Computed values

Calculations on a non-bridging O bonded to one Al near the a-Al2O3/1L WSe2 interface (1.0 Å into the a-Al2O3 from interface 2) with HSE06+D3(BJ) (remark: one site in one model; a metastable level; includes a wider rearrangement of the stack; not converged with the cell's size; this method missed its lab check; includes rebonding) yield a mass-weighted displacement ΔQ between the charge states (+1/0) of 5.3 amu^½ Å.

With HSE06 on r2SCAN+rVV10 geometries, we obtain for a parallel bilayer of GaSe in AbbA BccB stacking (under a vertical pressure of 1 GPa, sites lettered from the bottom, anions in capitals) (remark: not checked against measurements) a valence band maximum relative to the vacuum above (at 0.14 of the way from Γ to K) of -5.900 eV, a share of the valence band maximum on layer 1 from the bottom of 49 %, a share of the valence band maximum on layer 2 from the bottom of 51 %, a conduction band minimum relative to the vacuum above (at Γ) of -3.525 eV, a share of the conduction band minimum on layer 1 from the bottom of 50 % and a share of the conduction band minimum on layer 2 from the bottom of 50 %.

With r2SCAN on HSE06 geometries, we obtain for the Hf_In-Zn_Ga associate in monoclinic InGaZnO4 [P2/m, no. 10] (Ga and Zn ordered in rows, charge +1, spin 1/2, on the In site with 6 O at a mean 2.19 Å, about Cs symmetry, nucleus: O with 1 Ga at 1.94 Å and 2 Zn at 2.05 Å, with the most spin) (remark: in a test radical the isotropic part was over 25% off the all-electron value) an isotropic ¹⁷O hyperfine coupling a of -88.9 MHz and an axial ¹⁷O hyperfine coupling b (A∥ = a + 2b) of -103 MHz.

With r2SCAN+rVV10, we obtain for one Nb atom on free-standing monolayer 1T-TiS2 with two S vacancies, one in each face and as close as they can be (at the transition state for passing through) a deformation energy of the sheet of 2.06 eV.

With harmonic transition-state theory on optB88-vdW//rev-vdW-DF2, we obtain for the reaction MoCl5* → MoCl4* + Cl* on Mo(321) precovered with 7.2 CO per nm² (1.11 nm² cell) (remark: the same calculation in rev-vdW-DF2 missed its lab check on clean surfaces' barriers; the layer rearranges into a higher form than its reference, and a lower one may exist; any barrier to entering the layer is left out; may be too fast, as any rise to the separated fragments isn't counted) a log10 of the reaction probability per collision from the gas (300 °C, if the layer doesn't block it) of 0.0.

With r2SCAN on HSE06 geometries, we obtain for Ir on Ti's site in tetragonal SrTiO3 [I4/mcm] (charge +2, spin 3/2, about C1 symmetry, nucleus: O with 2 Ti at 1.87 to 2.05 Å and 2 Sr at 2.67 to 2.69 Å, 4.28 Å from the atom with the most spin, mean of 2 alike) (remark: some of the distortion may be the host's own) a quadrupole coupling eQVzz/h of ¹⁷O of -0.82 MHz and a net spin on the atom (in its Voronoi cell) of 0.012 electrons.

Calculations on an unsupported (100) film with a thickness of 1.07 nm, made of cubic Cu [Fm-3m, no. 225] (thickness: 6 atomic layers, top-side adsorbate: ordered N at 7.8 atoms/nm², temperature: 300 K, transport direction: [001]) with PBEsol on rescaled r2SCAN geometries (remark: not checked against measurements) yield a ballistic conductance per width of 9.00 G₀/nm, a ballistic conductance per cross-sectional area of 0.652 ×10¹⁵ S/m², a ratio to the bulk's ballistic conductance per area of 0.583, a ratio to the bulk's conductivity (at the same constant relaxation time) of 0.459 and a ratio to the clean film's ballistic conductance (along the same crystal direction) of 0.639.

Calculations on a free-standing wire, 1.24 nm across and running along [0001], of hexagonal Pd2Si [P-62m, no. 189] (modeled as a periodic Pd20Si10 cell of 30 atoms) with PBEsol on rescaled r2SCAN geometries (remark: this method missed its lab check on elements' work functions) yield a work function of 4.65 eV.